Calculated properties

bare rutile TiO2(110), Si atom (in Cl3Si; bonded to 3 Cl, and to O of the surface) of the adsorbed product of the step Si2Cl6 → SiCl3* + SiCl3* (SiCl3 = trichlorosilyl), coverage 0.87 per nm²
functional: HSE06 ΔSCF on r2SCAN+rVV10 geometries
remark: not checked against measurements; the product may have lower forms
ΔBE(Si 2p3/2) vs. Si bonded to 3 Cl and Si in Si₂Cl₆(g): -0.34 eV

amorphous In-Ga oxide (In:Ga = 2:1), O atom (neighbours Ga at 1.79 Å (which has 4 O), In at 2.04 Å (5 O), In at 2.27 Å (4 O); 3.27 Å from the defect) at an O vacancy (charge 0; the missing O was bonded to 2 In and 1 Ga; nearest metals In at 1.7 Å, In at 1.9 Å, Ga at 2.0 Å, In at 3.6 Å and In at 3.8 Å)
functional: r2SCAN with a full core hole
remark: such values missed their lab check; a learned potential made the glass
change in oxygen K-edge X-ray absorption onset energy from that of the same atom without the defect: -0.48 eV
O K-edge absorption centroid shift relative to the same atom without the defect: 0.06 eV

4H-SiC(0001) that is otherwise covered with H, reaction H(g) + NH2* → NH* + H2(g) (abstraction by a radical) at a surface Si atom, neighbouring Si capped by H, 0.98 nm² simulation cell
functional: transition-state theory on HSE06-D3(BJ)//r2SCAN+rVV10
remark: r2SCAN+rVV10 missed its lab check on barriers
log10 of the gas-surface reaction rate in s⁻¹ per free site at a reactant gas pressure of 1 Torr and 1100 °C: 2.7
log10 of the gas-surface reaction rate in s⁻¹ per free site at a reactant gas pressure of 1 Torr and 1350 °C: 3.1
log10 of the gas-surface reaction rate in s⁻¹ per free site at a reactant gas pressure of 1 Torr and 1600 °C: 3.3

iridium (100) surface, bare before adsorption, with 3.4 × 10¹⁴ Cl atoms/cm² adsorbed, reaction Cl(g) → Cl(surface), 1.18 nm² supercell
functional: RPBE//r2SCAN+rVV10
remark: r2SCAN+rVV10 missed its lab check
mean reaction energy between zero coverage and this coverage: -2.89 eV

H_i in a-In-Nb-O (In:Nb = 5:1)
functional: DD-PBE0
remark: a learned potential made the glass; not checked against measurements; single trapped electrons weren't searched, and may be lower in hybrids; some of its traps are shallow in r2SCAN, and may ionise in a larger cell
site-to-site variation (standard deviation) of the +1/-1 defect level: 0.24 eV
standard deviation of the (+1/-1) charge transition level over sites, after any downhill hop in each charge state: 0.22 eV

the gas-phase ion-pair formation e⁻ + Cu(acac)(NMe3) → Cu(acac)⁻ + NMe3⁺ + e⁻, acac: acetylacetonato
functional: ωB97M-V//ωB97X-D3(BJ)
remark: not checked against measurements
thermodynamic threshold (T = 0 K): 8.70 eV

single In adatom on Si(100)-(2×1), with one OH and one H on each dimer, and every OH on the same side of the row
functional: rev-vdW-DF2
remark: the same calculation in r2SCAN+rVV10 missed its lab check on metal adatoms
energy change on adsorbing an isolated atom on the surface (negative if bound): -1.444 eV
adsorption energy from the free atom, in one structure with a surface group's bond to H opened: -0.803 eV

β-Si₃N₄(0001) with 6.0 NH and 6.0 Si-H per nm², etch step (*N)2(*NH)SiH + H2O(g) → (*N)2(*NH)Si(OH) + H2(g) (H2O replacing H), cell area 1.50 nm²
functional: HSE06-D3(BJ)//r2SCAN+rVV10
E_LUMO of the reacted slab (E_vac = 0, any gas product removed): -0.78 eV

MgCl₂ (10-14) surface, reaction Mg(CNCH3)* + CNCH3(g) → Mg(CNCH3)2* at a top Mg atom (originally bonded to 5 Cl), 1.56 nm² supercell
functional: rev-vdW-DF2//r2SCAN+rVV10
remark: not checked against measurements; a state may be metastable
reaction energy of the ligand uptake step: -0.44 eV

ordered Hf₀.₅Zr₀.₅O₂ [Pc], substitutional W impurity at the Hf site (W_Hf), polar orthorhombic phase, Hf and Zr in alternate (001) planes, charge +1, spin 1/2, about C1 symmetry, nucleus: O with 1 W at 2.00 Å, 2 Zr at 2.16 to 2.27 Å and 1 Hf at 2.37 Å, 2.0 Å from the atom with the most spin
functional: DD-PBE0 on HSE06 geometries
a_iso(¹⁷O): 1.86 MHz
¹⁷O anisotropic HFCC A_aniso (A∥ = A_iso + 2A_aniso): -4.19 MHz
oxygen-17 quadrupole coupling constant (QCC): -2.73 MHz
site spin magnetisation (Voronoi-cell integration): 0.026 electrons

GaSb [F-43m], interstitial F at the Sb core of the 30° Shockley partial, Burgers vector 1/6⟨112⟩, line along ⟨110⟩, glide plane (111), core structure: glide set, with its core atoms paired along the line, one defect per 17.3 Å of line
functional: r²SCAN
remark: this method missed its lab check in Si; includes the potential of a charged line, which depends on the cell
binding energy to the dislocation in charge state -1 (positive = attractive): 0.81 eV

gaseous Si(vinyl)2, name: divinylsilicon
functional: G0W0@ωB97X-D3(BJ)//ωB97X-D3(BJ)
EB of occupied level 1 (numbered from the HOMO, degenerate levels grouped): 8.4 eV
EB of occupied level 2 (numbered from the HOMO, degenerate levels grouped): 10.3 eV
EB of occupied level 3 (numbered from the HOMO, degenerate levels grouped): 10.9 eV
EB of occupied level 4 (numbered from the HOMO, degenerate levels grouped): 10.9 eV
EB of occupied level 5 (numbered from the HOMO, degenerate levels grouped): 13.5 eV
EB of occupied level 6 (numbered from the HOMO, degenerate levels grouped): 13.8 eV

amorphous In-Zn-O with In:Zn = 1:1, In atom (bonded to 5 O at 2.02 to 2.23 Å), no defects, quench #6
functional: r2SCAN with semicore states
remark: such values missed their lab check, which had only other elements; a learned potential made the glass
¹¹⁵In quadrupolar coupling constant C_Q: -343 MHz

chlorine transfer to the surface (SiHCl₃* → SiHCl₂* + Cl*) on tetragonal WSi₂(112) with Si termination and an initial Si adatom density of 14.5 nm⁻², supercell area of 1.24 nm²
functional: harmonic transition-state theory on RPBE//rev-vdW-DF2
remark: the search may have missed a lower arrangement of the layer; the saddle is mainly another motion than the bond's breaking
log10 of the reaction probability per incident gas molecule at 300 °C: -11.6

free-standing (10-10) film of 4 cation layers cut from hexagonal (P-3m1) La₂O₃, indexing cell 3.9 × 3.9 × 6.1 Å, surface cell 2×1, H₂O coverage per face: 2 per 48 Å²
functional: PBEsol on r2SCAN+rVV10 geometries
remark: the same calculation in r2SCAN+rVV10 missed its lab check
surface energy (mean of both faces, relative to the crystal and free H2O at 0 K): 0.02 J/m^2

amorphous In-Ga-Zn-O (In:Ga:Zn = 2:1:3), Zn atom (bonded to 4 O; 3.82 Å from the defect) at an O vacancy (charge +2; the missing O was bonded to 3 In and 1 Zn; nearest metals Zn at 2.1 Å, In at 2.2 Å, In at 2.4 Å, In at 2.6 Å and In at 3.5 Å)
functional: r²SCAN
remark: not checked against measurements; a learned potential made the glass; includes a lasting rearrangement of the glass; without the cell's charged background, about 0.2 eV higher per unit of positive charge; with the core hole its sign may differ
initial-state contribution to the Zn 1s binding energy shift from the average over Zn atoms in the defect-free film: 0.43 eV
initial-state chemical shift of the Zn 1s XPS binding energy from the same atom's defect-free value: 0.11 eV